Calculated properties

an O vacancy in amorphous Sn-Zn oxide (Sn:Zn = 1:2), 24 sampled sites that can trap electrons, Fermi level at the conduction band minimum by HSE06 (relaxed in HSE06) (remark: a learned potential made the glass; not checked against measurements) -> proportion of sites with equilibrium charge state 0 58 %, proportion of sites with equilibrium charge state +2 42 %